Calculated properties

Q: What does r²SCAN+D3(BJ) give for a sheet of B2NAs in C2 (1 layer)?
A: The electron affinity is 3.86 eV.

Task: estimate the r²SCAN+rVV10 result for Cr incorporated on the Se sublattice (CrSe) (site 1 of 2) in 3R-GaSe (1 in 14).
Answer: net spin moment of the cell 4 μB and largest spin moment on one atom 3.946 μB

Q: What does HSE06 give for rhombohedral Bi6TeO12 in R-3, #148?
A: The calculated widest gap near the Fermi level is 3.815 eV and the calculated gap between filled and empty levels is 3.815 eV.

Q: What does LDA give for monoclinic AlGa3TeS2Se in Cm, #8?
A: The electron effective mass is 0.17 electron masses.

Q: What does HSE06 give for a neutral Ga-on-Ca antisite (14-fold site) in Ca5MgGa2 in Fmmm (32-atom cell, from the pure elements) (remark: doubtful: it includes the strain energy of another functional's geometry)?
A: The formation energy is 0.07 eV.

Task: estimate the HSE06 result for a (001)-oriented cubic TlCl surface in Fm-3m, #225 (12.7 Å film).
Answer: electron affinity 2.17 eV

Q: What does HSE06 give for Mg2Al3GaS4Se4 in P1 (remark: doubtful)?
A: The hole mass (harmonic mean over directions) is 1.282 m_e.

Q: What does PBEsol+SOC give for Ni incorporated on the In sublattice (NiIn) in hexagonal YInO3 in P6_3cm, #185 (1 in 6) (remark: doubtful: the moment doesn't fit the electron count, so bands are partly filled on this k-mesh)?
A: The net spin moment of the cell is 1.126 μB, the largest spin moment on one atom is 0.855 μB and the largest orbital moment on one atom, in size is 0.085 μB.

Q: What does MS-PBEl give for cubic Rb2MgMnF6 in Fm-3m, #225?
A: The largest spin moment on one atom is 4.626 μB.

Task: estimate the r2SCAN result for Zr substituting for Ti in Ti2In5 in P4/mbm (25% Zr).
Answer: density of states within about 0.4 eV of the Fermi level 0.604 states/eV per atom

Q: What does HSE06 give for tetragonal SrCa3Zr4O12 in P-42m, #111?
A: The calculated band gap is 5.42 eV.

In the lab, HfO2 (phase not stated) shows an electron affinity of 2.7 eV.
Q: What does r²SCAN+SOC give for a (010)-oriented antipolar orthorhombic HfO2 surface (15.0 Å film)?
A: The electron affinity is 3.07 eV.

Task: estimate the PBEsol result for tetragonal ErCoC in P4_2/mmc, #131.
Answer: magnetic moment 1.05 μB per atom

Q: What does LDA give for V substituting for Mn in MnFeCo3Ni3 in Pmmm (1 in 4) (remark: doubtful: it includes the strain energy of another functional's geometry)?
A: The substitution energy is -1.66 eV.

Q: What does r2SCAN give for the (100) surface of CaPt2AlSi in P4/nmm (8.3 Å film)?
A: The surface energy is 1.18 J/m².

Q: What does PBEsol give for Ge incorporated on the Si sublattice (GeSi) in trigonal Zr5Si3 in P-31m, #162 (1 in 18)?
A: The density of states within about 0.4 eV of the Fermi level is 0.516 states/eV per atom.